Simulation summary

(111) face of silicon with one hydrogen atom bonded to each outermost atom, recoil ejection of SiH from the surface, whole-group kick to SiH, θ = 50° from the outward normal, φ random over open azimuths, E_recoil = 10.3 eV, 3 Si-Si bonds to the surface, Si 1.50 Å below the top atom, A = 1.15 nm², T = 0 K, one run
functional: r2SCAN molecular dynamics
rise of the SiH (at 9.97 fs): 0.52 Å
rise of the SiH (at 21.55 fs): 1.05 Å
rise of the SiH (at 34.84 fs): 1.52 Å
rise of the SiH (at 53.13 fs): 2.02 Å
rise of the SiH (at 72.89 fs): 2.51 Å
rise of the SiH (at 92.88 fs): 3.01 Å